{"formula": "SrPbPBr", "sg": "R3m", "case": "+0.5% [1-100] uniaxial strain", "xc": "r²SCAN+rVV10", "lattice constant a [Å]": 4.263, "lattice constant c [Å]": 23.64, "density [g/cm³]": 5.449, "mean distance to the nearest neighbour [Å]": 2.948, "shortest distance from P to its first shell of neighbours [Å]": 2.841, "longest distance from P to its first shell of neighbours [Å]": 3.032}
{"formula": "Sn3ZrS5Te3", "sg": "P3m1", "case": "P = 1 GPa", "xc": "r²SCAN+D3(BJ)", "lattice constant a [Å]": 3.782, "lattice constant c [Å]": 24.65, "density [g/cm³]": 5.386, "mean distance to the nearest neighbour [Å]": 2.667, "shortest distance from Zr to its first shell of neighbours [Å]": 2.546, "longest distance from Zr to its first shell of neighbours [Å]": 2.546}